Simulation summary

Q: What does r²SCAN give for Sc₄Zn₃Al (#166)?
A: The permittivity at 633 nm (ε1) is 0.18 and the permittivity at 633 nm (ε2) is 22.

Q: What does r²SCAN give for La₂PdCu₆Al₃ (#10)?
A: The permittivity at 633 nm (ε1) is -5.5 and the permittivity at 633 nm (ε2) is 11.

Task: estimate the r²SCAN result for CuAu₅ (#65).
Answer: permittivity at 633 nm (ε1) -8.5 and permittivity at 633 nm (ε2) 4.9

Task: estimate the r²SCAN result for Y₄PtIn (#216).
Answer: permittivity at 633 nm (ε1) 4.1 and permittivity at 633 nm (ε2) 17